First-principles data

ML Bi₂Te₃ in contact with Ta (100); r2SCAN+rVV10 with HSE06 band edges (remark: the sheet didn't stay whole; this method failed a lab check: a barrier's change between two contacts, against spectra); p-type Schottky barrier height 1.17 eV